Simulation summary

NiAu2Zn (space group P4/mmm, no. 123), neutral Va_Zn center, supercell of 32 atoms / HSE (remark: doubtful) / DOS near EF (about ±0.4 eV): 0.262 states/eV per atom
Cu2InAlSe4 (space group I-42m, no. 121), Tl_In center, sublattice concentration 1/4 / r²SCAN / unit-cell edge length a: 5.715 Å / unit-cell parameter c: 11.34 Å / average distance from the dopant site to its 4 nearest neighbors: 2.698 Å / relative change in volume per atom: 0.679 %
LaCu4Ga6 (space group P-6m2), Cd substituting for Ga (12-fold site), 1 in 18 / GGA-PBEsol / DOS near EF (about ±0.4 eV): 0.318 states/eV per atom
Cu12Ga3Ge (space group Fmm2) / GGA-PBEsol / V/N: 12.2 Å³/atom
In5GaP4Sb2 (space group Cm, no. 8), neutral Va_In center (site 1 of 5), vs. pure elements, 36 atoms/cell / r²SCAN+D4 (remark: doubtful: it includes the strain energy of another functional's geometry) / defect formation energy: 2.29 eV
La2NiZnO6 (space group C2/m, no. 12), neutral Va_O center (5-fold site), vs. pure elements, 40 atoms/cell / r²SCAN+rVV10 (remark: doubtful: it includes the strain energy of another functional's geometry) / defect formation energy: 2.79 eV
Cs3PtO4 (space group I4/mmm), (100) surface, 10.1 Å film / r²SCAN / ⟨dNN⟩: 2.286 Å / separation of the film's two opposite outermost atomic planes: 9.149 Å / min. internuclear distance: 1.839 Å
MgRh2NiN (space group P4/mmm, no. 123), neutral Va_Mg center, supercell of 30 atoms / PBEsol+DMFT / maximum long-time d-shell magnetic moment in the paramagnetic phase: 0.169 μB / largest instantaneous d-shell magnetic moment: 1.236 μB
Ag3VSe4 (space group Pmn21, no. 31), Hf_V center, sublattice concentration 1/4 / r²SCAN / unit-cell edge length a: 8.082 Å / cell length b: 7.180 Å / unit-cell parameter c: 7.061 Å / average distance from the dopant site to its 4 nearest neighbors: 2.516 Å / relative change in volume per atom: 1.242 %
TiNi3Zn2 (space group P-3m1, no. 164), (10-10) surface, t_film = 3.5 Å / BEEF-vdW / DOS near EF (about ±0.2 eV): 0.587 states/eV per atom
Mo2VReTe8 (space group Pmm2, no. 25), Br_Te center (next to 2 Mo and 1 Re), with 12.5% bromine / r²SCAN / DOS near EF (about ±0.4 eV): 0.342 states/eV per atom / spin polarization near the Fermi level: -20.98 % / maximum site-projected spin moment: 1.238 μB
Rh2CoRu5Ni4 (space group Cm, no. 8) / r²SCAN / average distance from Co to its 12 nearest neighbors: 2.579 Å / average distance from Ru to its 12 nearest neighbors: 2.613 Å
HfNbSn2S8, neutral Hf-on-Sn antisite (site 1 of 2) in a sheet, 36-atom cell, from the pure elements / GGA-PBEsol / defect formation energy: -3.28 eV
Y4GaAsS2 (space group P2/m) / r²SCAN+D3(BJ) / DOS near EF (about ±0.4 eV): 0.284 states/eV per atom
CaOCl (space group C2/m, no. 12), two-dimensional (2D) nanosheet, 1 ML / rVV10 / formation enthalpy: -2.38 eV atom⁻¹
ordered Mg0.2Cd0.8Se (space group I-4, no. 82), (100) surface, t_film = 4.8 Å / DFT-LDA / CBM depth below vacuum: 4.48 eV
MgSnP (space group P4/nmm, no. 129), (100) surface, t_film = 17.5 Å / GGA-PBEsol / γ_surf: 0.51 J m-2
Nb3V2CN4 (space group P3m1, no. 156), neutral Nb_V center (next to 3 C and 3 N), vs. pure elements, 40 atoms/cell / GGA-PBEsol / defect formation energy: -0.03 eV
SrCa3O12 (space group C2) / GGA-PBEsol / enthalpy of mixing ΔH_mix from the Aea2 end members SrO3 and CaO3: 1.853 meV atom⁻¹ / hole eff. mass (directional harmonic avg.): 2.083 m_0
ZrW2MoS8 (space group Cm, no. 8), neutral Va_S center (site 4 of 4), supercell of 24 atoms / HSE03 (remark: doubtful: the average over energy may be far from the value at the Fermi level itself, and can even change the other way) / DOS near EF (about ±0.4 eV): 0.189 states/eV per atom
Sc4Au3In (space group R-3m, no. 166), neutral Va_Au center (14-fold site), supercell of 32 atoms / GGA-PBEsol / DOS near EF (about ±0.4 eV): 0.882 states/eV per atom
Ruddlesden-Popper Sr3Fe2O6 (space group I4/mmm), Mn substituting for Fe, 1 in 8 / HSE (remark: not the ground state) / net spin magnetization integrated over the cell: 39 μB / maximum site-projected spin moment: 3.995 μB
Cd2Zn3HgS5Te (space group P1) / DFT-LDA (remark: doubtful: it includes the strain energy of another functional's geometry) / formation enthalpy: -0.58 eV atom⁻¹
Pb3Zr2TiO9 (space group P3m1, no. 156), neutral Va_Zr center (site 2 of 2), supercell of 30 atoms / SCAN0 (remark: doubtful: the moment doesn't fit the electron count, so bands are partly filled on this k-mesh) / calculated maximum gap around the Fermi energy: 0.956 eV / calculated energy gap between occupied and unoccupied states: 0.000 eV / net spin magnetization integrated over the cell: 3.5 μB / maximum site-projected spin moment: 0.933 μB